Simulation summary

When the (011) Ca2PbO4 surface (Pbam, orthorhombic) is calculated with r2SCAN meta-GGA, the IE (semilocal DFT) is 4.93 eV and the CBM depth below vacuum (semi-local functional) is 2.97 eV.